At the band alignment (HSE06, as a correction to r²SCAN+rVV10) level, the (110) facet of Ca$_{5}$In$_{2}$Sb$_{6}$ [Pbam] (remark: about 1.0 eV less on a face of like energy) shows a HSE06 driving force for photocatalytic H₂ evolution at pH 7 of 1.08 eV.
According to band alignment (HSE06, as a correction to r²SCAN+rVV10), the (110) surface of Zn4TeSe3 [P-43m] has a HSE06 driving force for photocatalytic H₂ evolution at pH 7 of 0.17 eV, an OER driving force of photogenerated holes at pH 7 from HSE06 of 0.77 eV and a min(HER margin, OER margin) at pH = 7 (HSE06, most stable surface) of 0.17 eV.
According to band alignment (HSE06, as a correction to r²SCAN+rVV10), the (0001) facet of β-gallium monotelluride has a HSE06 driving force for photocatalytic H₂ evolution at pH 7 of 0.01 eV, an OER driving force of photogenerated holes at pH 7 from HSE06 of -0.66 eV and a min(HER margin, OER margin) at pH = 7 (HSE06, most stable surface) of -0.66 eV.
According to band alignment (HSE06, as a correction to r²SCAN+rVV10), the (100) surface of rock-salt CaTe [Fm-3m] has a HSE06 driving force for photocatalytic H₂ evolution at pH 7 of 1.21 eV, an OER driving force of photogenerated holes at pH 7 from HSE06 of -0.31 eV and a min(HER margin, OER margin) at pH = 7 (HSE06, most stable surface) of -0.31 eV.
At the band alignment (HSE06, as a correction to r²SCAN+rVV10) level, the (100) facet of PdAsSe [Pbcn] shows a HSE06 driving force for photocatalytic H₂ evolution at pH 7 of -0.68 eV, an OER driving force of photogenerated holes at pH 7 from HSE06 of 0.56 eV and a min(HER margin, OER margin) at pH = 7 (HSE06, most stable surface) of -0.68 eV.
At the band alignment (HSE06, as a correction to r²SCAN+rVV10) level, the (102) facet of CuHg$_{2}$AlSe$_{4}$ [I-4] shows a HSE06 driving force for photocatalytic H₂ evolution at pH 7 of -0.88 eV, an OER driving force of photogenerated holes at pH 7 from HSE06 of 0.53 eV and a min(HER margin, OER margin) at pH = 7 (HSE06, most stable surface) of -0.88 eV.
At the band alignment (HSE06, as a correction to r²SCAN+rVV10) level, the (010) facet of Cd$_{3}$Te$_{2}$Se [Cc] shows a HSE06 driving force for photocatalytic H₂ evolution at pH 7 of -0.23 eV, an OER driving force of photogenerated holes at pH 7 from HSE06 of 0.55 eV and a min(HER margin, OER margin) at pH = 7 (HSE06, most stable surface) of -0.23 eV.
According to band alignment (HSE06, as a correction to r²SCAN+rVV10), the (010) facet of KNdCdTe$_{3}$ [Cmcm] has a HSE06 driving force for photocatalytic H₂ evolution at pH 7 of 1.96 eV, an OER driving force of photogenerated holes at pH 7 from HSE06 of -1.30 eV and a min(HER margin, OER margin) at pH = 7 (HSE06, most stable surface) of -1.30 eV.
At the band alignment (HSE06, as a correction to r²SCAN+rVV10) level, the (100) facet of Y$_{2}$CdS$_{4}$ thiospinel (atoms: as cut, against: water) shows a HSE06 driving force for photocatalytic H₂ evolution at pH 7 of 0.96 eV, an OER driving force of photogenerated holes at pH 7 from HSE06 of -0.08 eV and a limiting driving force for water splitting at pH 7 (HSE06) of -0.08 eV.
At the band alignment (HSE06, as a correction to r²SCAN+rVV10) level, the (11-20) surface of LiNbO2 [P63/mmc] (atoms: as cut, against: water) shows a HSE06 driving force for photocatalytic H₂ evolution at pH 7 of 3.09 eV, an OER driving force of photogenerated holes at pH 7 from HSE06 of -1.90 eV and a limiting driving force for water splitting at pH 7 (HSE06) of -1.90 eV.
According to band alignment (HSE06, as a correction to r²SCAN+rVV10), the (010) facet of α-bismuth sesquioxide [P2$_{1}$/c] has a HSE06 driving force for photocatalytic H₂ evolution at pH 7 of 1.82 eV, an OER driving force of photogenerated holes at pH 7 from HSE06 of 0.27 eV and a min(HER margin, OER margin) at pH = 7 (HSE06, most stable surface) of 0.27 eV.
At the band alignment (HSE06, as a correction to r²SCAN+rVV10) level, the (20-1) facet of Cu$_{2}$Ga$_{2}$TeS$_{3}$ [C2] shows a HSE06 driving force for photocatalytic H₂ evolution at pH 7 of 0.10 eV, an OER driving force of photogenerated holes at pH 7 from HSE06 of 0.49 eV and a min(HER margin, OER margin) at pH = 7 (HSE06, most stable surface) of 0.10 eV.
According to band alignment (HSE06, as a correction to r²SCAN+rVV10), the (100) facet of foordite (tin niobate) (against: water) has a HSE06 driving force for photocatalytic H₂ evolution at pH 7 of 1.01 eV, an OER driving force of photogenerated holes at pH 7 from HSE06 of 0.22 eV and a limiting driving force for water splitting at pH 7 (HSE06) of 0.22 eV.
According to band alignment (HSE06, as a correction to r²SCAN+rVV10), the (0001) facet of Bi$_{3}$AsTe$_{6}$ [R3m] (remark: from the mean of two unlike faces) has a HSE06 driving force for photocatalytic H₂ evolution at pH 7 of -0.31 eV, an OER driving force of photogenerated holes at pH 7 from HSE06 of -0.46 eV and a min(HER margin, OER margin) at pH = 7 (HSE06, most stable surface) of -0.46 eV.
At the band alignment (HSE06, as a correction to r²SCAN+rVV10) level, the (20-1) facet of Hg$_{5}$Br$_{2}$ [C2/c] shows a HSE06 driving force for photocatalytic H₂ evolution at pH 7 of -0.29 eV, an OER driving force of photogenerated holes at pH 7 from HSE06 of 0.04 eV and a min(HER margin, OER margin) at pH = 7 (HSE06, most stable surface) of -0.29 eV.
According to band alignment (HSE06, as a correction to r²SCAN+rVV10), the (110) facet of zincblende magnesium monosulfide has a HSE06 driving force for photocatalytic H₂ evolution at pH 7 of 1.38 eV, an OER driving force of photogenerated holes at pH 7 from HSE06 of 1.97 eV and a min(HER margin, OER margin) at pH = 7 (HSE06, most stable surface) of 1.38 eV.
According to band alignment (HSE06, as a correction to r²SCAN+rVV10), the (102) facet of stannite-type Cu$_{2}$CdSiTe$_{4}$ (against: water) has a HSE06 driving force for photocatalytic H₂ evolution at pH 7 of 0.00 eV, an OER driving force of photogenerated holes at pH 7 from HSE06 of 0.05 eV and a limiting driving force for water splitting at pH 7 (HSE06) of 0.00 eV.
According to band alignment (HSE06, as a correction to r²SCAN+rVV10), the (11-20) facet of CdAlAsSe [R3m] has a HSE06 driving force for photocatalytic H₂ evolution at pH 7 of 0.26 eV, an OER driving force of photogenerated holes at pH 7 from HSE06 of 0.67 eV and a min(HER margin, OER margin) at pH = 7 (HSE06, most stable surface) of 0.26 eV.
At the band alignment (HSE06, as a correction to r²SCAN+rVV10) level, the (110) facet of Zn$_{3}$BeTe$_{4}$ [I-42m] (against: water) shows a HSE06 driving force for photocatalytic H₂ evolution at pH 7 of 1.17 eV, an OER driving force of photogenerated holes at pH 7 from HSE06 of 0.39 eV and a min(HER margin, OER margin) at pH = 7 (HSE06, most stable surface) of 0.39 eV.
According to band alignment (HSE06, as a correction to r²SCAN+rVV10), the (0001) facet of ScCl$_{3}$ (scandium trichloride) [R-3] has a HSE06 driving force for photocatalytic H₂ evolution at pH 7 of 0.28 eV, an OER driving force of photogenerated holes at pH 7 from HSE06 of 3.65 eV and a min(HER margin, OER margin) at pH = 7 (HSE06, most stable surface) of 0.28 eV.
According to band alignment (HSE06, as a correction to r²SCAN+rVV10), the (010) facet of LiMgInO$_{3}$ [Imm2] has a HSE06 driving force for photocatalytic H₂ evolution at pH 7 of 2.05 eV, an OER driving force of photogenerated holes at pH 7 from HSE06 of 0.98 eV and a min(HER margin, OER margin) at pH = 7 (HSE06, most stable surface) of 0.98 eV.
According to band alignment (HSE06, as a correction to r²SCAN+rVV10), the (111) facet of elpasolite Cs$_{2}$NaScF$_{6}$ [Fm-3m] (remark: about 1.7 eV less on a face of like energy) has a HSE06 driving force for photocatalytic H₂ evolution at pH 7 of 5.47 eV.
At the band alignment (HSE06, as a correction to r²SCAN+rVV10) level, the (110) facet of B3 beryllium telluride shows a HSE06 driving force for photocatalytic H₂ evolution at pH 7 of 1.00 eV, an OER driving force of photogenerated holes at pH 7 from HSE06 of 0.30 eV and a min(HER margin, OER margin) at pH = 7 (HSE06, most stable surface) of 0.30 eV.
According to band alignment (HSE06, as a correction to r²SCAN+rVV10), the (001) facet of ZnAs (zinc monoarsenide) [Pbca] (remark: about 0.4 eV more on a face of like energy) has a HSE06 driving force for photocatalytic H₂ evolution at pH 7 of 0.13 eV.
At the band alignment (HSE06, as a correction to r²SCAN+rVV10) level, the (10-14) facet of ilmenite-type zinc metatitanate [R-3] (against: water) shows a HSE06 driving force for photocatalytic H₂ evolution at pH 7 of 0.49 eV, an OER driving force of photogenerated holes at pH 7 from HSE06 of 3.06 eV and a limiting driving force for water splitting at pH 7 (HSE06) of 0.49 eV.
According to band alignment (HSE06, as a correction to r²SCAN+rVV10), the (001) facet of ZrS$_{3}$ (zirconium trisulphide) [P2$_{1}$/m] has a HSE06 driving force for photocatalytic H₂ evolution at pH 7 of -0.57 eV, an OER driving force of photogenerated holes at pH 7 from HSE06 of 1.22 eV and a min(HER margin, OER margin) at pH = 7 (HSE06, most stable surface) of -0.57 eV.
According to band alignment (HSE06, as a correction to r²SCAN+rVV10), the (110) facet of chalcopyrite copper thiogallate [I-42d] (against: water) has a HSE06 driving force for photocatalytic H₂ evolution at pH 7 of 0.23 eV, an OER driving force of photogenerated holes at pH 7 from HSE06 of 0.75 eV and a min(HER margin, OER margin) at pH = 7 (HSE06, most stable surface) of 0.23 eV.
According to band alignment (HSE06, as a correction to r²SCAN+rVV10), the (100) facet of RuGe [P2$_{1}$3] (remark: about 0.4 eV less on a face of like energy) has a HSE06 driving force for photocatalytic H₂ evolution at pH 7 of 0.08 eV.
At the band alignment (HSE06, as a correction to r²SCAN+rVV10) level, the (100) surface of Cu2CdSiTe2S2 [C2] shows a HSE06 driving force for photocatalytic H₂ evolution at pH 7 of 0.62 eV, an OER driving force of photogenerated holes at pH 7 from HSE06 of -0.19 eV and a min(HER margin, OER margin) at pH = 7 (HSE06, most stable surface) of -0.19 eV.
According to band alignment (HSE06, as a correction to r²SCAN+rVV10), the (001) surface of TiSn3O8 [Immm] has a HSE06 driving force for photocatalytic H₂ evolution at pH 7 of -0.69 eV, an OER driving force of photogenerated holes at pH 7 from HSE06 of 3.39 eV and a min(HER margin, OER margin) at pH = 7 (HSE06, most stable surface) of -0.69 eV.
At the band alignment (HSE06, as a correction to r²SCAN+rVV10) level, the (010) facet of liberite (lithium beryllium silicate) shows a HSE06 driving force for photocatalytic H₂ evolution at pH 7 of 4.21 eV, an OER driving force of photogenerated holes at pH 7 from HSE06 of 2.64 eV and a min(HER margin, OER margin) at pH = 7 (HSE06, most stable surface) of 2.64 eV.
According to band alignment (HSE06, as a correction to r²SCAN+rVV10), the (110) surface of Ga2SiSe [I-42d] (remark: about 0.5 eV more on a face of like energy) has a HSE06 driving force for photocatalytic H₂ evolution at pH 7 of 0.46 eV.